First-principles data

Mg1 O1, B atom occupying a Mg lattice site neighboring a Sc atom occupying a Mg lattice site, charge +1, spin 1/2, about Cs symmetry, nucleus: Sc with 6 O at 2.04 to 2.19 Å, part of the defect, 3.45 Å from the atom with the most spin by HSE06 (remark: transition-metal guests' couplings missed their lab check) => A(⁴⁵Sc) principal value of smallest magnitude -0.28 MHz, middle-magnitude principal ⁴⁵Sc HFCC -1.59 MHz, largest-magnitude principal value of the ⁴⁵Sc hyperfine tensor -1.72 MHz, core contribution to the ⁴⁵Sc Fermi contact term 0.43 MHz
4H-SiC, O atom occupying a C lattice site neighboring a Sc atom occupying a Si lattice site, 4H polytype, charge 0, spin 1/2, on the hexagonal site of C and the quasi-cubic site of Si, about C1 symmetry, nucleus: Sc with 1 O at 2.05 Å and 3 C at 2.11 to 2.15 Å, part of the defect, 3.05 Å from the atom with the most spin by HSE06 (remark: transition-metal guests' couplings missed their lab check) => A(⁴⁵Sc) principal value of smallest magnitude 16.3 MHz, middle-magnitude principal ⁴⁵Sc HFCC 17.8 MHz, largest-magnitude principal value of the ⁴⁵Sc hyperfine tensor 57.6 MHz, core contribution to the ⁴⁵Sc Fermi contact term -8.10 MHz